Simulation summary

[LAK] α-nickel sulphide (space group P63/mmc): near-Fermi-level density of states (DOS, window half-width ≈ 0.2 eV) = 0.621 states/eV per atom, mean magnitude of the group velocity on the Fermi surface = 3.463 10⁵ m/s
[r²SCAN+D4] AlB2N2P (space group P3m1): computed bandgap energy = 0.0 eV